Calculated properties

clean Si(100)-p(2×2) with buckled dimers, etch step (*Si)2(*SiBr)SiBr → (*Si)2SiBr2 + *Si (Br moving from its neighbour; once the site has reacted with 1 Br2), 1.18 nm² slab cell by r2SCAN+rVV10 (remark: this method missed its lab check on barriers; other bonds change too; the product isn't quite the equation's) => reverse barrier 1.29 eV